4H-SiC (space group P63mc), B on Si's site next to S on C's site, 4H polytype, charge +1, Cs symmetry; HSE06 at r2SCAN's lattice; mean B–C distance (defect B to 3 C neighbours) 1.686 Å